Calculated properties

DD-PBE0 on HSE06 geometries gives a vacancy of O next to a vacancy of O in θ-Al2O3 (C2/m) (charge +1, spin 1/2, on the O site with 3 Al at a mean 1.83 Å and the O site with 3 Al at a mean 1.79 Å, about C1 symmetry, nucleus: Al with 5 O at 1.84 to 1.96 Å, 3.48 Å from the atom with the most spin) (remark: this charge is never the stable one; the isotropic part lacks core polarization) a ²⁷Al isotropic hyperfine coupling constant of 63.5 MHz and a ²⁷Al anisotropic hyperfine constant b (A∥ = a + 2b) of 7.18 MHz. r2SCAN+rVV10 predicts that P21/c-phase ZrO$_2$ with 3.12% of the cation sites taken by Y and 1.56% of the anion sites taken by H (zero pressure, one Zr$_{31}$YO$_{63}$H SQS) (remark: not checked against measurements) has a ΔE vs. Pca2_1 of -31.0 meV per formula unit. r2SCAN predicts that Sn migration by the interstitial mechanism in HfC (Fm-3m) has a Q$_B$(Sn, TS) from Bader charge analysis of 0.77 e, a μ(Sn) at the transition state of 0 μB, a saddle-point relaxation volume of 31.1 Å^3, a minimum Sn-C distance at the transition state of 1.98 Å and a minimum Sn-Hf distance at the transition state of 2.36 Å. optB88-vdW//rev-vdW-DF2 predicts that HCOOH* → CHOH* + O* on Ru(0001) precovered with 1.3 cod nm⁻² (1.59 nm² cell, cod: 1,5-cyclooctadiene) (remark: the same calculation in rev-vdW-DF2 missed its lab check on clean surfaces' barriers; an adsorbed state may be short-lived) has an E$_a$,rev (from separately adsorbed products) of 1.18 eV. B3LYP-D4/C-PCM gives the second intermediate in the aqueous cleavage of the Si-O bond of Si(OH)3-OH by water (helped by NH3) (3 further explicit waters, etchant at 1 mol/L, associative path; at this point: adduct) a distance between the central Si and the leaving O of 1.782 Å. ωB97M-V/SMD//B3LYP-D4 gives the aqueous oxidation of the Ge-Ge bond of Ge(OGeH3)3-GeH3 (a cluster model of germanium under its native oxide) by HO2⁻ (3 additional explicit water molecules, 1 M etchant, stepwise oxidation, alternative to the lowest pathway found) (remark: this method missed its lab check; rough, as a constrained structure stands in for a saddle; ωB97M-V's barriers for Ge and SiGe are far above those from measured etch rates) an effective activation Gibbs energy at 25 °C (maximum rise above the lowest preceding minimum, reactants included) of 82.8 kJ/mol. r2SCAN gives a suspended (10$\bar{1}$0)-oriented film, 0.8 nm in thickness, of Al$_3$Pd$_2$ (#164) (7-atomic-layer slab, Al termination on both surfaces, 300 K, current ∥ [0001]) (remark: not checked against measurements) a ballistic conductance per unit width of 3.09 G₀/nm, an area-specific ballistic conductance G$_{bal}$/A of 0.297 ×10¹⁵ S/m², a ballistic conductance per unit area normalised by its bulk value of 0.684 and a (σ/τ)/(σ/τ)_bulk at equal constant τ of 0.531. PBEsol on HSE06 geometries predicts that an O vacancy (charge 0; 0.4 Å into the amorphous HfO2 from the interface; nearest its centre are Zn at 1.7 Å, In at 1.9 Å and Hf at 2.3 Å) in a stack of amorphous HfO$_2$/amorphous In$_3$GaZn$_2$O$_8$ heterostructure (remark: atoms' shifts narrowly missed their lab check; one small model of the interface) has an initial-state O 1s binding energy shift due to the defect, for a single atom 2.6 Å from the defect centre of 0.00 eV, an initial-state O 1s binding energy shift due to the defect, for a single atom 2.8 Å from the defect centre of 0.02 eV, a defect-induced initial-state O 1s binding-energy shift for one atom 2.9 Å from the defect center (lower-valued of 2 site types at that distance) of -0.14 eV, a change in O 1s binding energy on introducing the defect (initial-state model, single atom, higher in value of 2 kinds of site 2.9 Å from the defect centre) of -0.06 eV, an initial-state O 1s binding energy shift due to the defect, for a single atom 3.2 Å from the defect centre of -0.27 eV and an initial-state O 1s binding energy shift due to the defect, for a single atom 3.4 Å from the defect centre of -0.24 eV. HSE06 predicts that a boron–boron defect pair (BMg–BMg) in magnesium oxide (#225) (charge +1, spin 1/2, about C2 symmetry, nucleus: Mg with 6 O at 2.00 to 2.15 Å and 1 B at 2.43 Å, 2.43 Å from the atom with the most spin, mean of 2 alike) (remark: this charge is never the stable one; the isotropic part lacks core polarization) has a ²⁵Mg principal hyperfine coupling constant of smallest magnitude of -0.86 MHz, a principal value of A(²⁵Mg) with the second-largest magnitude of -0.91 MHz and a ²⁵Mg HFC principal component A$_{ii}$ (largest in magnitude) of -1.36 MHz. HSE06 ΔSCF on r2SCAN+rVV10 geometries predicts that an S atom (in SH; bonded to H, and to 2 Zn of the surface) of reacted H2S (split into SH (on Zn) and H (on O)) on bare w-ZnO(10$\bar{1}$0) (at a coverage of 0.75/nm²) (remark: its lab check passed, but had no case like this; other products may be lower) has an E$_B$(S 2p3/2) (adsorbate-free surface E$_{vac}$ = 0, calibrated to one experimental line) of 167.63 eV. r2SCAN predicts that an O atom (bonded to 2 In and 1 Zn; 2.58 Å from the defect) at interstitial H (charge -1; as a hydroxyl; nearest metals Zn at 2.6 Å, Zn at 2.6 Å, In at 2.7 Å, In at 2.7 Å and Zn at 3.0 Å) in a-InZnO (In:Zn = 1:1) (remark: such values missed their lab check; a learned potential made the glass; it may ionize in a larger cell; metals trap two of the electrons, and in HSE06 such forms are almost never as stable as charge +1; includes a lasting rearrangement of the glass) has a NQCC C_Q for ¹⁷O of -3.41 MHz and a quadrupolar asymmetry of 0.63. r2SCAN predicts that copper(I) iodide (#216) (under uniaxial tension along [111], all other stress components relaxed) has a ΔV/V$_0$ at 1% tensile strain of 0.5 %, a ΔV/V$_0$ at 2.5% tensile strain of 1.1 %, a ΔV/V$_0$ at 5% tensile strain of 2.3 %, a ΔV/V$_0$ at 7.5% tensile strain of 3.5 %, a ΔV/V$_0$ at 10% tensile strain of 4.8 % and a ΔV/V$_0$ at 12.5% tensile strain of 6.4 %. r2SCAN+rVV10 on r2SCAN geometries predicts that the recoil ejection of H from the surface of H-terminated Si(110) (one H per surface Si) after addition of 0.8 HF per nm² (hydrogen at a depth of 1.14 Å from the slab's highest atom, attached through 1 H–Si bond, recoiling perpendicularly outward, 0 K, 1.25 nm² cell) (remark: the same calculation in r2SCAN missed its lab check on differences between elements' cohesive energies) has an energy cost of removing a neutral hydrogen atom with all atomic positions fixed of 3.71 eV. DD-PBE0 on HSE06 geometries predicts that mercury on the aluminum site (HgAl) in wurtzite aluminum nitride (charge +1, spin 1, about Cs symmetry, nucleus: Al with 4 N at 1.87 to 1.92 Å, 1.92 Å from the atom with the most spin) (remark: the isotropic part lacks core polarization) has a ²⁷Al isotropic hyperfine coupling constant of -9.32 MHz and a ²⁷Al anisotropic hyperfine constant b (A∥ = a + 2b) of 0.54 MHz. r2SCAN+rVV10 gives a metal-ferroelectric-metal stack of (001)-oriented P4mm PbTiO$_3$ and Au(001) electrodes at zero bias (TiO$_2$-terminated film, 17 cation planes, fcc Au electrodes clamped to the film lattice, abrupt monodomain model, at the interface opposite the one P points toward) (remark: not checked against measurements; the electrode is strained by up to 5.7%) a film–electrode spacing, measured from the outermost cations to the first electrode plane of 2.56 Å, a buckling of the first electrode layer of 0.00 Å, a Bader charge per unit area of the electrode half nearer the interface of 1.68 e/nm², an avg. Bader charge, outermost film O of -1.15 e and a greatest out-of-plane protrusion of the film's O atoms past its interfacial cation layer of 0.29 Å. DD-r2SCAN gives Co on Hf's site in HfSiO4 (I41/amd) (in its lowest form at each charge) (remark: not checked against measurements) a relaxation volume ΔV$_{rel}$ of the -1 charge state, Fermi energy at the valence band edge of -3.6 Å^3 and a ΔV$_{rel}$ (q = -1, E$_F$ = E$_C$) of -7.5 Å^3. rev-vdW-DF2 predicts that the decomposition of adsorbed SiCl$_3$N(C(CH$_3$)(NCH$_3$))(CH$_3$) to adsorbed SiCl$_2$N(C(CH$_3$)(NCH$_3$))(CH$_3$) and adsorbed Cl over the Co/Si-terminated (110) surface of CoSi$_2$ (remark: the saddle is mainly another motion than the bond's breaking) has a r(Si···Cl) of the scissile bond in the transition structure of 2.10 Å, a magnitude of the imaginary vibrational wavenumber at the saddle point, slab kept rigid of 89 cm-1, a transition-state net Bader charge of the adsorbate of -0.30 e and a change in forward activation energy on including zero-point energy of -0.02 eV. LC-ωPBE-D3(BJ)/SMD//B3LYP-D4 gives the aqueous cleavage of the Si-N bond of SiCl(OH)2-NHSiH3 (a cluster model of nitride with leftover Cl) by HF with H3PO4 (3 further explicit waters, etchant at 1 mol/L, its parts already together, associative path) (remark: this method missed its lab check) a free energy of the adduct INT4 relative to the isolated reactants at 25 °C of -10.4 kJ/mol, a relative Gibbs energy of transition state 5 (Si–N scission, 25 °C, separated reactants = 0) of 16.9 kJ/mol and a ΔG of the product complex vs. separated reactants (25 °C) of -35.9 kJ/mol. r2SCAN molecular dynamics gives one impact of a neutral 5 eV Cl atom on clean (110) surface of molybdenum (target at 0 K, bombarded at normal incidence, line of incidence 0.87 Å from Mo in the surface plane and 0.84 Å from Mo 2.1 Å beneath it, depth zero at the highest host atom, negative on the vacuum side) (remark: one trajectory, not a mean) a potential energy change at 1.3 fs of -2.11 eV, a potential energy change at 11.1 fs of -3.18 eV, a potential energy change at 20.4 fs of -3.83 eV, a potential energy change at 32.3 fs of 1.51 eV, a potential energy change at 46.8 fs of -3.02 eV and a potential energy change at 59.9 fs of -1.84 eV. PBEsol on HSE06 geometries gives Ga on Sn's site next to Zn on Sn's site in rutile SnO2 (P42/mnm) (charge -2, spin 1/2, about Cs symmetry, nucleus: Sn with 6 O at 2.05 to 2.09 Å, 3.63 Å from the atom with the most spin) an atomic spin population (Voronoi partitioning) of -0.001 electrons. r2SCAN+rVV10 on r2SCAN geometries predicts that the recoil ejection of Cu from the surface of (111)-oriented copper with 6.1 × 10¹⁴ oxygen atoms/cm² added to its bare surface (kick along the outward normal to Cu, 9 Cu-Cu and 1 Cu-O bonds to the surface, 1.13 Å below the highest atom, 0.66 nm² cell at 0 K) (remark: the same calculation in r2SCAN missed its lab check on differences between elements' cohesive energies) has an energy cost of removing a neutral copper atom with all atomic positions fixed of 5.42 eV. r2SCAN+rVV10 predicts that the ligand transfer F* + AlCl(CH3)2 → Cl* + AlF(CH3)2, which hands Cl to a top Zr atom (originally bonded to 5 F and 3 O; already with 1 Cl in place of as many F) on ZrO$_2$($\bar{1}$11) (monoclinic, fluorinated surface, 18.0 F/nm²) (1.33 nm² surface cell) (remark: the ligand ends on another atom; the starting surface has a lower form; the surface is metastable, as it has a lower form) has a product Cl-Zr separation across the intended bond of 4.25 Å. HSE06 predicts that interstitial H in the near-interface region of the SiO$_2$/GaN(1$\bar{1}$00) system (distance to interface 1 = 0.1 Å, in a-SiO$_2$, CN(O) = 1 at q = +1, CN(Si) = 1 at q = -1) (remark: one site in one model) has a total spin magnetization in charge state -1 of 0.00 μB, a shortest bond distance from the H atom, to a neighbouring Si, charge state -1 of 1.438 Å and an intrinsic atomic orbital (IAO) partial charge of H in charge state -1 of -0.15 e. rev-vdW-DF2 gives the reaction Ir(acac)3* + O* → Ir(acac)2* + CH3C(O)2CHC(CH3)O* on Ir(100) (acac: acetylacetonate) (remark: this method puts whole depositions too far uphill) a surface reaction energy ΔE, each adsorbate in its own cell of -1.99 eV. r2SCAN gives an O atom (bonded to 3 In; 3.14 Å from the defect) at interstitial H (charge -1; as a hydroxyl; nearest metals Zn at 2.4 Å, In at 2.6 Å, In at 2.9 Å, In at 3.0 Å and In at 3.0 Å) in a-InZnO (In:Zn = 5:1) (remark: such values missed their lab check; a learned potential made the glass; the structure isn't a minimum in HSE06; it may ionize in a larger cell; metals trap two of the electrons, and in HSE06 such forms are almost never as stable as charge +1; includes a lasting rearrangement of the glass) a NQCC C_Q for ¹⁷O of 5.22 MHz and a quadrupolar asymmetry of 0.21. HSE06 predicts that a lithium–beryllium defect pair ($\mathrm{Li_{Ga}}$–$\mathrm{Be_{i}}$) in wurtzite gallium nitride (#186) (charge +1, spin 1/2, about Cs symmetry, nucleus: Ga with 4 N at 1.94 to 1.95 Å, 4.73 Å from the atom with the most spin, mean of 2 alike) has a C$_Q$(⁶⁹Ga) of -3.39 MHz, a η$_{EFG}$ of 0.80, an atomic spin population (Voronoi partitioning) of 0.002 electrons, a net p-electron spin within the atom's projector augmented-wave sphere of 0.002 electrons and a d contribution to the site's PAW-sphere spin magnetisation of 0.001 electrons. ωB97X-D3(BJ) predicts that the gas-phase abstraction Zr(N(CH$_3$)$_2$)4 + H → Zr(CH$_3$NCH$_2$)(N(CH$_3$)$_2$)3 + H$_2$ has a Hirshfeld partial charge on the Zr atom of the first product of 0.63 e, a length of the hydrogen–hydrogen bond formed in the second reaction product of 0.76 Å and a MBO(H–H) for the new bond in product 2 of 1.00. binary-encounter-Bethe (BEB) theory on Hartree-Fock orbitals with an ωB97M-V threshold gives gaseous Si(GeH3)(NMe2)3 (name: tris(dimethylamino)(germyl)silane) (remark: not checked against measurements) a total cross section for ionization by electron impact at 50 eV of 28.5 Å², a total cross section for ionization by electron impact at 70 eV of 30.1 Å², a total cross section for ionization by electron impact at 100 eV of 29.2 Å², a total cross section for ionization by electron impact at 200 eV of 23.0 Å², a total cross section for ionization by electron impact at 500 eV of 13.4 Å² and a total cross section for ionization by electron impact at 1000 eV of 8.06 Å². r2SCAN with HSE06 band edges predicts that arsenic on the oxygen site (AsO) in HZO (#65) (Wyckoff site 4g with 1 Hf and 2 Zr neighbors at an average distance of 2.10 Å) (remark: a charge may not be stable; an unsure finite-size correction; the carriers may be the host's own; the host's gap may be too narrow; this method missed its lab check) has an ε(+7/+5) − E$_v$ of 0.23 eV and an E$_c$ − ε(+7/+5) of 5.07 eV. ωB97M-V/SMD//B3LYP-D4 predicts that the first transition state in aqueous cleavage of the Si-O bond of Si(CH$_3$)(OH)$_2$-OSi(OH)$_3$ (cluster model of a low-k organosilicate) by H$_2$PO$_4$⁻ (3 further explicit waters, etchant at 1 mol/L, associative path; at this point: Si-O forms) has a Si-O Wiberg bond order (bond to the leaving group) of 0.69, a partial charge on the central Si from IAO population analysis of 1.80 e, an IAO partial charge of the leaving oxygen atom of -1.02 e and a forming-bond Si–O Wiberg index of 0.25. RPBE//r2SCAN+rVV10 predicts that the removal of one surface atom as WO2Cl2(g) on initially bare monoclinic WO$_3$ (001) surface after exchanging 0.9 O nm⁻² for 2 Cl apiece (1.08 nm² surface cell) (remark: not checked against measurements; an upper bound) has an energy cost of removal at the easiest site found, with any ligands abstracted from the surface of 0.92 eV. HSE06 on r2SCAN+rVV10 geometries predicts that h-BN-like Zn$_{0.67}$Mg$_{0.33}$O with 4.17% Al and 2.08% compensating vacancies on the cation sublattice, constrained to be planar (zero pressure, one Zn$_{29}$Mg$_{16}$Al$_2$O$_{48}$ SQS) (remark: not checked against measurements) has a relative energy with respect to the wurtzite phase of 51.4 meV per formula unit.